PET-OMat-S (machine-learned potential) run on KBaI₂Br [Pmmm], pressure: 1.5 GPa, input structure: P21/m finished: relative enthalpy ΔH vs. the Pmmm polymorph = -142.0 meV/atom